Q: What does B3LYP give for Ca$_\text{Sr}$ (14-fold site) in strontium tin oxide (Sr$_{9}$Sn$_{3}$O$_{2}$) (space group P$\bar{3}$m1, trigonal) (11.1% Ca)?
A: The calculated width of the largest electronic gap close to E$_{F}$ is 0.822 eV and the calculated energy of the lowest unoccupied state relative to the highest occupied state is 0.822 eV.

Q: What does r2SCAN+rVV10 give for Cd$_{2}$Mg$_{2}$S$_{3}$Se (space group R3m, rhombohedral)?
A: The calculated width of the largest electronic gap close to E$_{F}$ is 1.766 eV and the calculated energy of the lowest unoccupied state relative to the highest occupied state is 1.766 eV.

Task: estimate the LDA result for the (10$\bar{1}$0) surface of indium(I) sulfide (In$_{2}$S) (space group P31m, trigonal) (11.4 Å film).
Answer: electron affinity χ 4.30 eV

Q: What does mBEEF give for Cu substituting for Ni in YbNi4Cd (space group F-43m) (1 in 16) (remark: doubtful: it includes the strain energy of another functional's geometry)?
A: The energy of substitution is -0.11 eV.

Q: What does r2SCAN give for As$_\text{O}$ (site 2 of 4) in titanium tin oxide (Ti$_{3}$SnO$_{8}$) (space group P2, monoclinic) (1 in 16)?
A: The a is 4.588 Å, the b is 5.829 Å, the c-axis length is 5.144 Å, the average distance from the impurity site to the 3 nearest atoms is 2.248 Å and the change in cell volume per atom is 7.329 %.

Task: estimate the HSE12s result for a film, in (010) orientation, of strontium nickel fluoride (SrNiF$_{4}$) (about 7 Å thick (on the ordered crystal's own axes), with Br for the outermost F).
Answer: maximum local spin moment 1.794 Bohr magnetons

Task: estimate the rev-vdW-DF2 result for the (010) surface of scandium molybdenum boride (ScMoB$_{2}$) (space group Amm2, orthorhombic) (9.7 Å film).
Answer: WF 3.74 eV

Task: estimate the r2SCAN result for Ti substituting for Al in Sr3Al2P4 (space group C2/c) (12.5% Ti).
Answer: calculated width of the largest electronic gap close to E$_{F}$ 1.084 eV and calculated energy of the lowest unoccupied state relative to the highest occupied state 0.414 eV

Q: What does HSE06+D3(BJ) give for ZrTi2Se6 (space group C2/m) (remark: doubtful)?
A: The calculated smallest direct gap is 0.422 eV.

Task: estimate the PBEsol result for a neutral Ge-on-Si antisite (site 2 of 2) in Ge5Si2C (space group Cm) (32-atom cell).
Answer: N(E) within ~0.4 eV of E$_{F}$ 0.084 states/eV per atom

Task: estimate the HSE06 result for the (110) surface of Hf-Fe-Rh-Al compound HfFeRhAl (space group F$\bar{4}$3m, cubic) (8.6 Å film).
Answer: N(E) within ~0.2 eV of E$_{F}$ 0.278 states/eV per atom, electron spin polarization in an energy window around E$_{F}$ 26.01 % and maximum local spin moment 2.575 Bohr magnetons

Q: What does HSE06 give for the (010) surface of strontium metasilicate (SrSiO$_{3}$) (space group Pna2$_{1}$, orthorhombic) (11.3 Å film)?
A: The electron affinity χ is 1.20 eV.

Q: What does PBEsol give for the (100) surface of Ti-Al compound Ti$_{4}$Al (space group Imma, orthorhombic) (4.4 Å film)?
A: The E$_{surf}$ is 1.99 J m⁻².

Q: What does HSE06 give for Au substituting for Ni in Ni2VPO7 (space group Cm) (1 in 6) (remark: doubtful: two programs disagree under PBEsol)?
A: The total magnetic moment per cell is 11 Bohr magnetons.

Q: What does r2SCAN give for the (110) surface of L21 AlTiZr$_{2}$ (4.8 Å film)?
A: The N(E) within ~0.2 eV of E$_{F}$ is 1.066 states/eV per atom, the electron spin polarization in an energy window around E$_{F}$ is 18.91 % and the maximum local spin moment is 1.489 Bohr magnetons.

Task: estimate the PBEsol result for the (11$\bar{2}$0) surface of BrEu$_{2}$H$_{3}$ (space group P$\bar{3}$m1, trigonal) (4.0 Å film).
Answer: magnetic moment 2.33 μB per atom

Q: What does PBEsol give for the (010) surface of Co4PdNi3 (space group C2/m) (5.0 Å film)?
A: The WF is 4.55 eV.

Q: What does rev-vdW-DF2 give for Ti substituting for Hf in a sheet of HfS2 (25% Ti)?
A: The ionization energy is 6.54 eV.

Q: What does HSE06 give for N$_\text{O}$ (site 2 of 2) in sodium barium tantalum oxide (NaBaTa$_{2}$O$_{6}$) (space group C2/m, monoclinic) (1 in 18)?
A: The N(E) within ~0.4 eV of E$_{F}$ is 0.135 states/eV per atom.

Q: What does PBEsol give for Zn$_\text{Al}$ in calcium aluminum selenide (CaAl$_{2}$Se$_{4}$) (space group Cccm, orthorhombic) (1 in 12)?
A: The energy of substitution is 1.91 eV.

Q: What does HSE06 give for neutral Va$_\text{O}$ (site 1 of 3) in nickel metasilicate (NiSiO$_{3}$) (space group C2/c, monoclinic) (40-atom cell, from the pure elements) (remark: doubtful: the run may have ended in a false, metastable or unconverged electronic or spin state)?
A: The formation energy E$_{f}$ is 5.72 eV.

Task: estimate the HSE06 result for hafnium titanium nitride (HfTi$_{5}$N$_{5}$) (space group C2/m, monoclinic).
Answer: heat of formation -1.72 eV per atom

Q: What does HSE06 give for the (110) surface of TaNb2Al (space group P4/mmm) (11.9 Å film)?
A: The WF is 4.80 eV.

Q: What does r2SCAN+rVV10 give for neutral Va$_\text{Au}$ in Rh-Ni-Au-In compound RhNiAuIn (space group F$\bar{4}$3m, cubic) (32-atom cell, from the pure elements)?
A: The formation energy E$_{f}$ is 1.62 eV.